Computed values

At the r2SCAN+rVV10 level, the reaction MoO2Cl2 → MoO2Cl* + Cl* at a full inhibitor layer of thiophene (bound by thiophene → C4H3S* + ½ H2; 3.9 per nm²), less one molecule per cell, on clean TiN(100) (1.78 nm² supercell) (remark: the inhibitors move aside, over an unknown barrier) shows a transition-state Mo–Cl distance (reacting atoms) of 4.12 angstrom, a transition-state Mo–Ti distance (reacting atoms) of 2.97 angstrom and a transition-state Cl–Ti distance (reacting atoms) of 3.01 angstrom.